DFT results

Compound & Symmetry & Theory & Result \\
\hline
LaPt$_2$Zn$_3$ & P6/mmm, #191 & DFT (r2SCAN) & V$_{zz}$(Pt) 0.65 ×10²¹ V/m²; EFG asymmetry parameter η at the Pt site 0.00 \\
Sc4Ir2ZnGa & R-3m & DFT (r2SCAN) & V$_{zz}$(Ir) -0.28 ×10²¹ V/m²; EFG asymmetry parameter η at the Ir site 0.00; magnitude of C$_Q$(Ir) 5.47 MHz; max. NQR freq. (Ir) 2.74 MHz \\
Zr$_8$Ni$_3$Au & C222, #21 & DFT (r2SCAN) & V$_{zz}$(Au) 6.21 ×10²¹ V/m²; EFG asymmetry parameter η at the Au site 0.29; magnitude of C$_Q$(Au) 82.2 MHz; max. NQR freq. (Au) 41.7 MHz \\
PtBi$_2$ & Pnnm, #58 & r²SCAN+rVV10 & V$_{zz}$(Pt) -0.84 ×10²¹ V/m²; EFG asymmetry parameter η at the Pt site 0.06 \\